First-principles data

Calculations on the F-43m InP host with bismuth incorporated at 3.12% of the phosphorus lattice positions (6.1×10²⁰ cm⁻³) (periodic impurity array (q = 0), undoped r2SCAN+rVV10 latt. params., w/o SOC) with TASK on r2SCAN geometries (remark: not checked against measurements) yield a number of free carriers per dopant atom in the host bands of 0.00. Calculations on an O atom (bonded to 1 In, 1 Ga and 1 Zn; 3.27 Å from the defect) at an O vacancy holding one H (charge +1; as H on metal; the missing O was bonded to 2 In and 1 Ga; nearest metals Ga at 1.9 Å, In at 2.3 Å, In at 2.6 Å, Zn at 2.8 Å and In at 3.1 Å) in a-InGaZnO4 cooled at a rate of 270 × 10¹² K/s with r²SCAN (remark: not checked against measurements; a learned potential made the glass; without the cell's charged background, about 0.2 eV higher per unit of positive charge; with the core hole its sign may differ) yield an initial-state O 1s core-level shift (CLS) from the mean O binding energy in the defect-free film of 0.45 eV and a ΔE_B(O 1s, initial state) with respect to the same site in the defect-free cell of 0.20 eV. Calculations on the gas-phase dissociative electron attachment e⁻ + SiH2Me → SiH2 + CH3⁻ with B2GP-PLYP-D3(BJ)//ωB97X-D3(BJ) (remark: not checked against measurements) yield a thermochemical threshold E_th(0 K) of 2.83 eV. Calculations on a monolayer of PtS2 atop a polar Ga2S3 monolayer isostructural with α-In2Se3 (cells: 1×1 on 1×1, polar layer: strained to match, dipole toward PtS2, fourfold side at the interface) with rev-vdW-DF2 with spin-orbit coupling (remark: not checked against measurements) yield a ΔE_v (PtS2 edge minus polar-layer edge) of -0.708 eV, a valence band edge E_v of PtS2 referenced to the vacuum level beneath the polar layer of -7.532 eV, a conduction band offset ΔE_c (PtS2 minus polar layer) of -0.859 eV and a PtS2 CB edge vs. vacuum below the polar layer of -5.989 eV. With rev-vdW-DF2, we obtain for adsorbed Br atom on Mo(321) a vibrational zero-point energy change accompanying adsorption of 0.02 eV, a net QTAIM charge on the adsorbate of -0.52 e, an adsorption-induced work function change at a coverage of one adsorbate per 1.11 nm² of 0.14 eV and a largest harmonic frequency of the adsorbed species of 172 cm⁻¹. With HSE06 ΔSCF on r2SCAN geometries, we obtain for a Ga atom (with a share of the trapped electrons; neighbours O at 1.88, 1.90 and 1.94 Å; nearest metal Ga at 2.51 Å; 1.44 Å from the defect) at an O vacancy (charge 0; the missing O was bonded to 1 In and 3 Ga; nearest metals Ga at 1.4 Å, Ga at 1.5 Å, Ga at 2.4 Å, In at 2.4 Å and Ga at 3.2 Å) in amorphous multicomponent oxide with In, Ga and Zn cations in a mole ratio of 1:3:2 (remark: not checked against measurements; a learned potential made the glass) a gallium 2p core-level binding energy minus its mean value in the film without defects of -0.20 eV. With PBEsol on rescaled r2SCAN geometries, we obtain for the H-O pair (interstitial H and O off-centre on a vacant Ir site) in Ir (Fm-3m) (108-site supercell, 2.13 Å apart, sharing no host neighbours, H beside 2 Ir, O beside 3 Ir) (remark: not checked against measurements; may include binding to the vacancy beside O) a binding energy (positive for attraction) of 0.746 eV. With HSE, we obtain for O on N's site in a stack of monoclinic HfO2(001) between TiN(111) electrodes (0.8 Å from the electrode's outer plane at interface 1, at a site bonded to 6 Ti, 6.3×10¹³ per cm²) (remark: one site in one model; the defect moves or rebonds away from this site; only its sign was checked against measurements) an electron barrier shift (positive for an increase in effective work function) of 0.09 eV. Calculations on the reaction SiCl4 → SiCl3* + Cl* on bare Si(100) in the p(2×2) buckled-dimer reconstruction (1.18 nm² supercell, gas pressure 10 Pa) with transition-state theory on rev-vdW-DF2//r2SCAN+rVV10 (remark: this method missed its lab check on sticking probabilities; a lower path may exist; the path was followed in a higher electronic state; with estimated vibrations) yield an Arrhenius activation energy referenced to the adsorbed state at 250 °C of 0.34 eV, a log10[k(250 °C)/s⁻¹] for the adsorbed precursor state reacting of 9.3, a log10(k_−1/s⁻¹) for the reverse step at 250 °C of -6.5 and a log10 γ (γ = reaction probability per collision) at 250 °C of -3.2. With ωB97M-V//r2SCAN+rVV10, we obtain for SiCl4 adsorbate on a clean GaAs(110) substrate (coverage 0.74 per nm², reacted: split into SiCl3 (on As) and Cl (on Ga), 1 Si-Cl bond opened) (remark: the same calculation in r2SCAN+rVV10 missed its lab check; other products may be lower) a reaction energy for chemisorption from the gas, with reaction at the surface (negative = exothermic) of -1.36 eV. With PBE0-D3(BJ)//ωB97X-D3(BJ), we obtain for the gas-phase dissociative ionization e⁻ + CoClBr2 → CoBr2 + Cl⁺ + 2 e⁻ (remark: not checked against measurements) a thermochemical threshold E_th(0 K) of 14.97 eV. With ωB97X-D3(BJ), we obtain for gaseous MoCp2(OMe)⁺ (singlet, cation of: bis(cyclopentadienyl)(methoxo)molybdenum) a zero-point vibrational energy of 5.866 eV.